Calculations on the reaction MoCl5 → MoCl4* + Cl* at a full inhibitor layer of (dimethylamino)trimethylsilane (bound by SiMe3(NMe2) → SiC5H14N* + ½ H2; 1.9 per nm²), less one molecule per cell, on bare ruthenium(0001) (10 Pa gas pressure, 1.57 nm² cell) with transition-state theory on rev-vdW-DF2//r²SCAN+rVV10 (remark: not checked against measurements; its electronic state is in doubt; other bonds change too; with estimated vibrations) yield a log10 of the reverse rate constant in s⁻¹ (400 °C) of 7.3.

Calculations on the reaction [C5H7O2]* + Mo(PhEt)2 → [C5H7O2]Mo(PhEt)* + PhEt (Mo(PhEt)2 = bis(ethylbenzene)molybdenum) at a full inhibitor layer of acetylacetone (enol) (bound by Hacac + OH* → C5H7O2* + H2O; 3.6 per nm²), less one molecule per cell, on OH-terminated amorphous Al2O3 (7.2 OH nm⁻²) (10 Pa gas pressure, 1.11 nm² cell) with transition-state theory on rev-vdW-DF2//r²SCAN+rVV10 (remark: not checked against measurements; a lower path may exist; from a constrained structure, not a true saddle; one patch of a glass that a learned potential made; the slab has a lower form; with estimated vibrations) yield a log10 of the reverse rate constant in s⁻¹ (250 °C) of -4.2 and a log10 of the reaction probability per collision (250 °C) of -29.9.

Calculations on the reaction Hf(NMe2)4 → C8H23HfN4* + H* (by C-H scission; Hf(NMe2)4 = tetrakis(dimethylamido)hafnium) at a full inhibitor layer of methoxytrimethylsilane (bound by SiMe3(OMe) → SiC4H11O* + ½ H2; 2.7 per nm²), less one molecule per cell, on bare tungsten(110) (10 Pa gas pressure, 1.48 nm² cell) with transition-state theory on optB88-vdW//r²SCAN+rVV10 (remark: not checked against measurements; with estimated vibrations) yield a log10 of the reverse rate constant in s⁻¹ (250 °C) of 2.1 and a log10 of the reaction probability per collision (250 °C) of -5.5.

Calculations on the reaction Mo(CO)6 → Mo(CO)5* + CO* at a full inhibitor layer of 1,2,4-triazole (bound by triazole → C2H3N3*; 2.6 per nm²) on bare molybdenum(110) (10 Pa gas pressure, 1.54 nm² cell) with transition-state theory on rev-vdW-DF2//r²SCAN+rVV10 (remark: not checked against measurements; from a constrained structure, not a true saddle; other bonds change too; the inhibitors move aside, over an unknown barrier; the top may be a constrained point on the way into the layer; with estimated vibrations) yield a log10 of the reverse rate constant in s⁻¹ (250 °C) of -2.3.

With transition-state theory on optB88-vdW//r²SCAN+rVV10, we obtain for the reaction O-H* + Hf(NMe2)4 → O-Hf(NMe2)3* + HNMe2 (Hf(NMe2)4 = tetrakis(dimethylamido)hafnium) at a full inhibitor layer of butylphosphonic acid (bound by BuPO3H2 + OH* → PC4H10O3* + H2O; 3.3 per nm²), less one molecule per cell, on amorphous HfO2 with 6.7 OH per nm² (1.19 nm² cell, gas at 10 Pa) (remark: not checked against measurements; one patch of a glass that a learned potential made; other bonds change too; with estimated vibrations) a log10 of the reverse rate constant in s⁻¹ (250 °C) of -1.3.

Calculations on the reaction O-H* + Ta(NMe2)5 → O-Ta(NMe2)4* + HNMe2 (Ta(NMe2)5 = pentakis(dimethylamido)tantalum) on methylated amorphous SiO2 as a model for SiOCH, with 2.8 Si–CH3 nm⁻² and 1.4 OH nm⁻² (10 Pa gas pressure, 1.45 nm² cell) with transition-state theory on r²SCAN+rVV10 (remark: this method missed its lab check on sticking probabilities; one patch of a glass that a learned potential made; the slab may have a lower form) yield a log10 of the reverse rate constant in s⁻¹ (250 °C) of 8.3 and a log10 of the reaction probability per collision (250 °C) of 0.0.

Calculations on the reaction [C5H7O2]* + Hf(NMe2)4 → NMe2* + [C5H7O2]Hf(NMe2)3* (Hf(NMe2)4 = tetrakis(dimethylamido)hafnium) at a full inhibitor layer of acetylacetone (enol) (bound by Hacac → C5H7O2* + ½ H2; 3.4 per nm²), less one molecule per cell, on bare TiN(100) (1.78 nm² cell, gas at 10 Pa) with transition-state theory on optB88-vdW//r²SCAN+rVV10 (remark: not checked against measurements; other bonds change too; with estimated vibrations) yield a log10 of the reverse rate constant in s⁻¹ (250 °C) of 1.6.

Calculations on the reaction N-H* + MoCl5 → N-MoCl4* + HCl at a full inhibitor layer of acetic acid (bound by AcOH + NH2* → C2H3O2* + NH3; 4.3 per nm²) on amorphous Si3N4 with 4.3 NH2 and 4.3 NH per 100 Å² of surface (10 Pa gas pressure, 1.16 nm² cell) with transition-state theory on optB88-vdW//r²SCAN+rVV10 (remark: not checked against measurements; a higher saddle may lie on the way; from a constrained structure, not a true saddle; its edge-sharing tetrahedra may be unusually reactive; one patch of a glass that a learned potential made; the by-product is still bonded; the slab has a lower form; with estimated vibrations) yield a log10 of the reverse rate constant in s⁻¹ (400 °C) of 9.0.

Calculations on the reaction C2H5O* + H2O → EtOH + OH* at a full inhibitor layer of ethanol (bound by EtOH → C2H5O* + ½ H2; 4.7 per nm²) on bare copper(111) (10 Pa gas pressure, 1.48 nm² cell) with transition-state theory on r²SCAN+rVV10 (remark: this method missed its lab check on layers' densities and losses) yield a log10 of the reverse rate constant in s⁻¹ (250 °C) of 11.5, a Arrhenius activation energy of desorption of the gaseous product (250 °C) of 0.72 eV, a log10 of the prefactor of desorption of the gaseous product in s⁻¹ (250 °C) of 17.1, a log10 of the rate constant of desorption of the gaseous product in s⁻¹ (250 °C) of 10.1 and a log10 of the reaction probability per collision (250 °C) of -3.4.

With transition-state theory on r²SCAN+rVV10, we obtain for the reaction O-H* + SiMe3(NMe2) → O-SiMe3* + HNMe2 (SiMe3(NMe2) = (dimethylamino)trimethylsilane) on hydroxylated monoclinic ZrO2(-111), with 4.5 bridging OH per nm² (1.33 nm² cell, gas at 10 Pa) (remark: this method missed its lab check on sticking probabilities) a log10 of the reverse rate constant in s⁻¹ (250 °C) of -1.2 and a log10 of the reaction probability per collision (250 °C) of -5.4.

With transition-state theory on HSE06-D3(BJ)//r²SCAN+rVV10, we obtain for the reaction C4H10O3P* + H2 → BuPO3H2 + H* at a full inhibitor layer of butylphosphonic acid (bound by BuPO3H2 + OH* → PC4H10O3* + H2O; 5.6 per nm²) on Cu2O(100) with 5.6 bridging OH per nm² (a model of copper's native oxide) (1.43 nm² cell, gas at 10 Pa) (remark: r2SCAN+rVV10 missed its lab check on layers' densities and losses; a higher saddle may lie on the way; a lower path may exist) a log10 of the reverse rate constant in s⁻¹ (250 °C) of 2.5 and a log10 of the reaction probability per collision (250 °C) of -17.8.